First-principles data

## ordered Mg$_{0.5}$Zn$_{0.5}$Se (Cm), neutral Se monovacancy (site 2 of 8), 32-atom cell, from the pure elements
optB86b-vdW results
remark: doubtful: it includes the strain energy of another functional's geometry
energy of formation: 3.57 eV

## Ca$_2$Bi$_2$SbPO$_8$ (Cm)
SevenNet-l3i5 (machine-learned potential) results
heat of formation: -1.73 eV/atom

## LaNi$_3$Zn$_2$ (110) (Cmcm), 12.2 Å film
r²SCAN results
surface energy γ: 1.38 J m-2

## CoNi$_2$Au$_3$Sn$_6$ (100) (C2/m), 6.3 Å film
HSE06 results
remark: doubtful
N(E) within ~0.2 eV of E$_F$: 0.564 states/eV per atom

## Pd$_5$Al$_6$ (010) (C2/m), 12.6 Å film
PBEsol results
N(E) within ~0.2 eV of E$_F$: 0.345 states/eV per atom

## Ba2SrCd6N6 (P-31m)
PBEsol results
excess enthalpy over a mechanical mixture of P$\bar{3}$m1 SrCd$_2$N$_2$ and P$\bar{3}$m1 BaCd$_2$N$_2$: 7.178 meV/atom

## LaMn4Al8 (I4/mmm), neutral La interstitial, 26-atom cell
PBEsol+DMFT results
remark: not the ground state
largest persistent d-electron local moment in the paramagnet: 1.914 Bohr magnetons
max. instantaneous d moment: 2.620 Bohr magnetons

## Mg2RhAl3 (R-3m), Co substituting for Rh, 1 in 4
r²SCAN+rVV10 results
N(E) within ~0.4 eV of E$_F$: 0.358 states/eV per atom

## Mn$_3$B$_4$ (100) (Immm), 4.4 Å film
PBEsol results
remark: doubtful
total magnetic moment per atom: 0.82 Bohr magnetons per atom

## C$_3$Se$_2$Cl$_4$ (P2$_1$/m)
DD-RSH-CAM results
theoretical maximum gap around the Fermi energy: 3.448 eV
theoretical occupied-unoccupied gap: 3.448 eV

## Chevrel-phase NaMo$_6$Se$_8$, P-on-Se substitution (next to 4 Mo), 1 in 16
PBEsol results
N(E) within ~0.4 eV of E$_F$: 0.510 states/eV per atom

## Ti5Ta3C4 (Cm), neutral C vacancy (next to 1 Ta and 5 Ti), 24-atom cell
r²SCAN results
average outward movement of the atoms coordinating the defect site: 0.025 Å
maximum host-atom displacement: 0.121 Å